Calculated properties

According to r2SCAN+D3(BJ), a 2D sheet of BiInSeTe2 (remark: doubtful) has a VBM depth below vacuum of 5.31 eV.
At the HSE06@PBE level, a 2D sheet of CaSn3O4 (remark: doubtful) shows a VBM depth below vacuum of 5.77 eV.